DFT results

Task: estimate the HSE06 on r2SCAN geometries result for an O atom (bonded to 3 In at 2.05 to 2.14 Å) in amorphous ternary oxide containing indium and gallium in a mole ratio of 1 to 1 (non-defective cell, melt-quench realization 8) (remark: such values missed their lab check; a learned potential made the glass).
Answer: ¹⁷O C_Q 5.57 MHz

Q: What does r²SCAN give for an Ar interstitial (Ar_i) in cubic scandium sesquioxide [Ia-3] (remark: this charge state isn't settled)?
A: The nearest-neighbour Ar–O distance, charge state -2 is 2.37 Å.

Q: What does rev-vdW-DF2 give for atomic H adsorbed on Si-terminated IrSi(011) (axes b < a < c) precovered with 2.5 CH2CHCH2 per nm² (1.57 nm² cell) (remark: this method missed its lab check on clean surfaces)?
A: The E_form (ref. H2(g)) is -0.61 eV and the change in adsorption energy relative to the clean surface (positive = weaker binding) is -0.25 eV.

Q: What does PBEsol (partly with r2SCAN force constants) + T-matrix and Boltzmann transport give for B on O's site in bixbyite In2O3 [Ia-3] (charge +5, B relaxed off the site, like an interstitial beside a vacancy, no free-carrier scattering, 1e20 defects/cm³) (remark: the same calculation in r2SCAN missed its lab check on dopants that give free carriers; the defect's scattering is probably a little low)?
A: The average inverse phonon lifetime due to defects at 0.5 THz is 0.44 ns⁻¹, the average inverse phonon lifetime due to defects at 1 THz is 7.5 ns⁻¹, the average inverse phonon lifetime due to defects at 1.5 THz is 44 ns⁻¹, the average inverse phonon lifetime due to defects at 2 THz is 160 ns⁻¹, the average inverse phonon lifetime due to defects at 3 THz is 190 ns⁻¹ and the average inverse phonon lifetime due to defects at 4 THz is 170 ns⁻¹.